Calculated properties

wurtzite gallium nitride, W interstitial ($\mathrm{W_{i}}$), net spin 0 μB at charge +4 and 1 μB at charge +3, in a metastable form at charge +3 / r2SCAN (remark: the carrier changes its orbital on the way; from an extrapolated curve; such barriers missed their lab check, and real ones can be far lower) / electron capture barrier E$_{b}$ (classical, CCD, initial charge state q = +4): 0.16 eV
alpha-quartz silica, Au interstitial ($\mathrm{Au_{i}}$), net spin 1 μB at charge +2 and 0 μB at charge +1 / HISS (remark: such barriers missed their lab check, and real ones can be far lower) / height of the crossing point above the initial-state minimum in the configuration coordinate diagram, hole capture at q = +1: 0.01 eV / Marcus-theory energy barrier to hole capture, initial charge +1: 0.00 eV
zinc-blende SiGe, Si vacancy ($\mathrm{V_{Si}}$), an ordered alloy, net spin 3 μB at charge -1 and 2 μB at charge -2 / HISS (remark: the spin is unsure; the carrier changes its orbital on the way; from an extrapolated curve; such barriers missed their lab check, and real ones can be far lower) / electron capture barrier E$_{b}$ (classical, CCD, initial charge state q = -1): 0.00 eV
4H-silicon carbide, substitutional Hg on the Si site ($\mathrm{Hg_{Si}}$), on the hexagonal site of Si, net spin 2 μB at charge 0 and 1 μB at charge -1 / DD-r2SCAN (remark: from an extrapolated curve; such barriers missed their lab check, and real ones can be far lower) / height of the crossing point above the initial-state minimum in the configuration coordinate diagram, hole capture at q = -1: 0.88 eV